Simulation summary

compound & case & functional & shortest bond from the adsorbed As to the surface's As [Å] & shortest bond from the adsorbed As to the surface's Al [Å] \\
\hline
clean AlAs(110) & reaction As4(g) → As4* (adsorption of a growth species), 1.36 nm² cell & r2SCAN+rVV10 & 2.90 & 2.73 \\